Computed values

Compound  Space group  Functional  Product of resistivity and electron mean free path along the least favourable axis [×10⁻¹⁶ Ω m²]
W5Mo4Cr  #123  DFT (r2SCAN)  10.1
Au2TeS  Cm  r²SCAN+rVV10  461